First-principles data

When SnGe4SSe4 (No. 160) is calculated with DFT-HSE06, the cell parameter a is 3.945 angstrom, the unit-cell edge length c is 52.89 angstrom, the density ρ is 5.290 g cm⁻³, the mean nearest-neighbour distance is 2.650 angstrom and the shortest nearest-neighbor distance is 2.641 angstrom.